Computed values

cubic NbNi2Zn (space group No. 225), gap: HSE06 by Meep, on r²SCAN -> mask's difference in best focus between two pitches 8.8 nm, contrast of the mask's dense lines 94.8 %
tetragonal Ru2TiSb (space group No. 139), gap: HSE06 by an index that was given by hand (remark: with an index that was given by hand) -> mask's difference in best focus between two pitches 14.5 nm, contrast of the mask's dense lines 92.3 %, film's refractive index n at 193 nm 0.90, film's extinction coefficient k at 193 nm 2.17
hexagonal LiIr2SnGe2 (space group No. 194), gap: HSE06 by Meep, on PBEsol -> mask's difference in best focus between two pitches 6.5 nm, contrast of the mask's dense lines 93.0 %
Hf2RhIr (space group Cmcm), gap: HSE06 by Meep, on r²SCAN -> mask's difference in best focus between two pitches 6.8 nm, contrast of the mask's dense lines 93.4 %
trigonal Th2Pt2Au2InSn (space group No. 164), gap: HSE06 by Meep, on PBEsol -> mask's difference in best focus between two pitches 8.5 nm, contrast of the mask's dense lines 93.6 %